Computed values

At the r²SCAN ΔSCF on r²SCAN+rVV10 geometries level, a surface Zr atom (bonded to 6 O, and to C of the adsorbate; 0.8 Å below the adsorbate-free surface's top heavy atom) beside intact adsorbed AlEt3 on bare monoclinic ZrO2(-111) (coverage 0.75 per nm²) (remark: its lab check passed, but had no case like this; its calibration, in a metal, may not carry over; less sure for a transition metal in a compound) shows a core-level Zr 3d5/2 binding energy (from the vacuum level of the adsorbate-free surface, calibrated to one measured line) of 186.73 eV.